Computed values

[r²SCAN+rVV10 on rev-vdW-DF2 geometries] clean (1̄11) surface of monoclinic ZrO₂, ordered monolayer of the alcohol C18H38O (R-OH → RO* + H*, R = octadecyl, H* on a surface anion) (remark: not checked against measurements; a small difference, which magnifies errors; at one density or more, protons moved, so the layer isn't quite the equation's product): reaction energy per additional molecule as coverage goes from 2.25 to 4.51 nm⁻² (negative if favourable) = -2.8 eV
[HSE06-D3(BJ)//r²SCAN+rVV10] a-HfO₂ slab with 6.7 surface OH per nm², inhibitor layer of methoxytrimethylsilane (bound by SiMe3(OMe) + H* → SiC3H9* + CH4O), in-plane cell area 1.19 nm² (remark: r2SCAN+rVV10 missed its lab check on layers' densities and losses; one patch of a glass that a learned potential made): reaction energy per added molecule from 0 to 0.8 per nm² = -0.57 eV, reaction energy per added molecule from 0.8 to 1.7 per nm² = -0.70 eV, reaction energy per added molecule from 1.7 to 2.5 per nm² = -0.36 eV, reaction energy per added molecule from 2.5 to 3.3 per nm² = -0.07 eV